Calculated properties

According to DFT (r2SCAN), Ag3Al5 (Cm) has an ωp of 6.40 eV, a Fermi velocity vF (rms) of 10.9 ×10⁵ m/s, an interconnect figure of merit ρλ of 14.0 ×10⁻¹⁶ Ω m², a minimum plasma frequency of 6.28 eV, a largest principal value of ωp of 6.58 eV and a best-axis ρλ of 12.5 ×10⁻¹⁶ Ω m².

According to r²SCAN+U, SrLa2Mn2O7 (#139) has an ωp of 2.26 eV, a Fermi velocity vF (rms) of 5.66 ×10⁵ m/s, an interconnect figure of merit ρλ of 57.0 ×10⁻¹⁶ Ω m², a minimum plasma frequency of 0.24 eV, a largest principal value of ωp of 2.77 eV and a best-axis ρλ of 38.2 ×10⁻¹⁶ Ω m².